First-principles data

B2 TiOs, free carriers (electrons) by r2SCAN+SOC (remark: The undoped crystal's own electrons and holes change the coefficient by 10 μV/K or more up to 10²¹ per cm³ at 300 K, up to 10²¹ at 600 K and up to 10²¹ at 900 K, and the second set's often at heavier doping and lower temperature too. Those values, of which some even have their sign reversed, hang on the overlap, and on giving electrons and holes the same relaxation time. HSE06 gives these bands no gap) → Seebeck coefficient at 600 K (doping 1e+18 per cm³) 6 μV/K, Seebeck coefficient at 600 K (doping 1e+19 per cm³) 6 μV/K, Seebeck coefficient at 600 K (doping 1e+20 per cm³) 6 μV/K, Seebeck coefficient at 600 K (doping 1e+21 per cm³) 4 μV/K
O1 S1 Sb2 Se1 (space group C2/m), free carriers (electrons) by HSE06+SOC → Seebeck coefficient at 600 K (doping 1e+18 per cm³) -572 μV/K, Seebeck coefficient at 600 K (doping 1e+19 per cm³) -376 μV/K, Seebeck coefficient at 600 K (doping 1e+20 per cm³) -188 μV/K, Seebeck coefficient at 600 K (doping 1e+21 per cm³) -37 μV/K
ZnSc2O4 (space group Fd-3m), holes by r2SCAN+SOC → Seebeck coefficient at 600 K (doping 1e+18 per cm³) 783 μV/K, Seebeck coefficient at 600 K (doping 1e+19 per cm³) 584 μV/K, Seebeck coefficient at 600 K (doping 1e+20 per cm³) 387 μV/K, Seebeck coefficient at 600 K (doping 1e+21 per cm³) 194 μV/K
monoclinic lanthanum orthotantalate (space group P2₁/c), free carriers (electrons) by HSE06+SOC → Seebeck coefficient at 600 K (doping 1e+18 per cm³) -727 μV/K, Seebeck coefficient at 600 K (doping 1e+19 per cm³) -528 μV/K, Seebeck coefficient at 600 K (doping 1e+20 per cm³) -331 μV/K, Seebeck coefficient at 600 K (doping 1e+21 per cm³) -139 μV/K
O1 Se1 Zn2 (space group I4̄2d), free carriers (electrons) by r2SCAN+SOC → Seebeck coefficient at 600 K (doping 1e+18 per cm³) -330 μV/K, Seebeck coefficient at 600 K (doping 1e+19 per cm³) -152 μV/K, Seebeck coefficient at 600 K (doping 1e+20 per cm³) -47 μV/K
YGaO3 (space group P63/mmc), electrons by r2SCAN+SOC → Seebeck coefficient at 600 K (doping 1e+18 per cm³) -456 μV/K, Seebeck coefficient at 600 K (doping 1e+19 per cm³) -262 μV/K, Seebeck coefficient at 600 K (doping 1e+20 per cm³) -104 μV/K
Tl2PbZrSe4 (space group C2/c), electrons by r2SCAN+SOC (remark: The undoped crystal's own electrons and holes change the coefficient by 10 μV/K or more up to 10¹⁸ per cm³ at 900 K, and the second set's often at heavier doping and lower temperature too. Those values hang on the gap, and on giving electrons and holes the same relaxation time. r2SCAN usually makes a gap too narrow. HSE06 gives these bands a gap of 0.82 eV) → Seebeck coefficient at 600 K (doping 1e+18 per cm³) -469 μV/K, Seebeck coefficient at 600 K (doping 1e+19 per cm³) -278 μV/K, Seebeck coefficient at 600 K (doping 1e+20 per cm³) -120 μV/K, Seebeck coefficient at 600 K (doping 1e+21 per cm³) -42 μV/K
F10 Sr1 Zr2 (space group C2/c), free carriers (electrons) by r2SCAN+SOC → Seebeck coefficient at 600 K (doping 1e+18 per cm³) -744 μV/K, Seebeck coefficient at 600 K (doping 1e+19 per cm³) -545 μV/K, Seebeck coefficient at 600 K (doping 1e+20 per cm³) -347 μV/K, Seebeck coefficient at 600 K (doping 1e+21 per cm³) -155 μV/K
orthorhombic lutetium orthoaluminate, free carriers (electrons) by r2SCAN+SOC → Seebeck coefficient at 600 K (doping 1e+18 per cm³) -670 μV/K, Seebeck coefficient at 600 K (doping 1e+19 per cm³) -473 μV/K, Seebeck coefficient at 600 K (doping 1e+20 per cm³) -284 μV/K, Seebeck coefficient at 600 K (doping 1e+21 per cm³) -129 μV/K
Lu1 O4 Y1 (space group Cm), p-type transport by r2SCAN+SOC → Seebeck coefficient at 600 K (doping 1e+18 per cm³) 788 μV/K, Seebeck coefficient at 600 K (doping 1e+19 per cm³) 590 μV/K, Seebeck coefficient at 600 K (doping 1e+20 per cm³) 394 μV/K, Seebeck coefficient at 600 K (doping 1e+21 per cm³) 215 μV/K
chalcopyrite InGaP2 (space group I-42d), holes by r2SCAN+SOC → Seebeck coefficient at 600 K (doping 1e+18 per cm³) 626 μV/K, Seebeck coefficient at 600 K (doping 1e+19 per cm³) 428 μV/K, Seebeck coefficient at 600 K (doping 1e+20 per cm³) 240 μV/K, Seebeck coefficient at 600 K (doping 1e+21 per cm³) 87 μV/K
monoclinic lithium metavanadate (space group C2/c), free carriers (electrons) by r2SCAN+SOC (remark: The electrons are so heavy that they may hop rather than move in bands, which the calculation assumes) → Seebeck coefficient at 600 K (doping 1e+18 per cm³) -812 μV/K, Seebeck coefficient at 600 K (doping 1e+19 per cm³) -613 μV/K, Seebeck coefficient at 600 K (doping 1e+20 per cm³) -415 μV/K, Seebeck coefficient at 600 K (doping 1e+21 per cm³) -220 μV/K
Na2 O3 Pt1 (space group Fddd), free carriers (electrons) by r2SCAN+SOC → Seebeck coefficient at 600 K (doping 1e+18 per cm³) -726 μV/K, Seebeck coefficient at 600 K (doping 1e+19 per cm³) -527 μV/K, Seebeck coefficient at 600 K (doping 1e+20 per cm³) -330 μV/K, Seebeck coefficient at 600 K (doping 1e+21 per cm³) -143 μV/K
Ca₃(AsO₄)₂ (tricalcium arsenate) (space group R3̄m), free carriers (electrons) by r2SCAN+SOC → Seebeck coefficient at 600 K (doping 1e+18 per cm³) -481 μV/K, Seebeck coefficient at 600 K (doping 1e+19 per cm³) -286 μV/K, Seebeck coefficient at 600 K (doping 1e+20 per cm³) -116 μV/K
Na₂SiO₂(OH)₂·4H₂O (space group P1̄), p-type transport by r2SCAN+SOC (remark: The holes are so heavy that they may hop rather than move in bands, which the calculation assumes) → Seebeck coefficient at 600 K (doping 1e+18 per cm³) 822 μV/K, Seebeck coefficient at 600 K (doping 1e+19 per cm³) 624 μV/K, Seebeck coefficient at 600 K (doping 1e+20 per cm³) 425 μV/K, Seebeck coefficient at 600 K (doping 1e+21 per cm³) 225 μV/K
Au1 Bi1 O1 S1 (space group C2/m), p-type transport by HSE06+SOC → Seebeck coefficient at 600 K (doping 1e+18 per cm³) 66 μV/K, Seebeck coefficient at 600 K (doping 1e+19 per cm³) 132 μV/K, Seebeck coefficient at 600 K (doping 1e+20 per cm³) 148 μV/K, Seebeck coefficient at 600 K (doping 1e+21 per cm³) 49 μV/K
TmH₃ (thulium(III) hydride) (space group P3̄c1), free carriers (electrons) by r2SCAN+SOC (remark: The undoped crystal's own electrons and holes change the coefficient by 10 μV/K or more up to 10¹⁹ per cm³ at 300 K, up to 10²⁰ at 600 K and up to 10²⁰ at 900 K, and the second set's often at heavier doping and lower temperature too. Those values, of which some even have their sign reversed, hang on the gap, and on giving electrons and holes the same relaxation time. r2SCAN can close a real gap. In the DFT code and without spin-orbit coupling, HSE06 gives these bands a gap of 0.12 eV) → Seebeck coefficient at 600 K (doping 1e+18 per cm³) 6 μV/K, Seebeck coefficient at 600 K (doping 1e+19 per cm³) -5 μV/K, Seebeck coefficient at 600 K (doping 1e+20 per cm³) -72 μV/K
Be1 Se2 Zn1 (space group Pna2₁), p-type transport by HSE06+SOC → Seebeck coefficient at 600 K (doping 1e+18 per cm³) 573 μV/K, Seebeck coefficient at 600 K (doping 1e+19 per cm³) 378 μV/K, Seebeck coefficient at 600 K (doping 1e+20 per cm³) 200 μV/K, Seebeck coefficient at 600 K (doping 1e+21 per cm³) 72 μV/K
CaB2S3O13 (space group P21/m), holes by HSE06+SOC (remark: The holes are so heavy that they may hop rather than move in bands, which the calculation assumes) → Seebeck coefficient at 600 K (doping 1e+18 per cm³) 814 μV/K, Seebeck coefficient at 600 K (doping 1e+19 per cm³) 615 μV/K, Seebeck coefficient at 600 K (doping 1e+20 per cm³) 417 μV/K, Seebeck coefficient at 600 K (doping 1e+21 per cm³) 221 μV/K
Mg₂C₃ (dimagnesium tricarbide) (space group C2/m), p-type transport by HSE06+SOC → Seebeck coefficient at 600 K (doping 1e+18 per cm³) 706 μV/K, Seebeck coefficient at 600 K (doping 1e+19 per cm³) 508 μV/K, Seebeck coefficient at 600 K (doping 1e+20 per cm³) 316 μV/K, Seebeck coefficient at 600 K (doping 1e+21 per cm³) 169 μV/K
Cu2 S1 Se2 Sn1 (space group Cmc2₁), free carriers (electrons) by HSE06+SOC → Seebeck coefficient at 600 K (doping 1e+18 per cm³) -281 μV/K, Seebeck coefficient at 600 K (doping 1e+19 per cm³) -129 μV/K, Seebeck coefficient at 600 K (doping 1e+20 per cm³) -80 μV/K
In1 S1 Se1 Y1 (space group P6̄m2), p-type transport by r2SCAN+SOC (remark: The undoped crystal's own electrons and holes change the coefficient by 10 μV/K or more up to 10¹⁸ per cm³ at 900 K, and the second set's often at heavier doping and lower temperature too. Those values hang on the gap, and on giving electrons and holes the same relaxation time. r2SCAN usually makes a gap too narrow. HSE06 gives these bands a gap of 1.16 eV) → Seebeck coefficient at 600 K (doping 1e+18 per cm³) 438 μV/K, Seebeck coefficient at 600 K (doping 1e+19 per cm³) 245 μV/K, Seebeck coefficient at 600 K (doping 1e+20 per cm³) 86 μV/K
Ba2PbUO6 (space group Fm-3m), holes by r2SCAN+SOC (remark: The undoped crystal's own electrons and holes change the coefficient by 10 μV/K or more up to 10¹⁸ per cm³ at 900 K, and the second set's often at heavier doping and lower temperature too. Those values hang on the gap, and on giving electrons and holes the same relaxation time. r2SCAN usually makes a gap too narrow. HSE06 gives these bands a gap of 2.46 eV) → Seebeck coefficient at 600 K (doping 1e+18 per cm³) 787 μV/K, Seebeck coefficient at 600 K (doping 1e+19 per cm³) 589 μV/K, Seebeck coefficient at 600 K (doping 1e+20 per cm³) 391 μV/K, Seebeck coefficient at 600 K (doping 1e+21 per cm³) 195 μV/K
Ag1 Ga4 In1 Te8 (space group C2), free carriers (electrons) by HSE06+SOC → Seebeck coefficient at 600 K (doping 1e+18 per cm³) -427 μV/K, Seebeck coefficient at 600 K (doping 1e+19 per cm³) -240 μV/K, Seebeck coefficient at 600 K (doping 1e+20 per cm³) -96 μV/K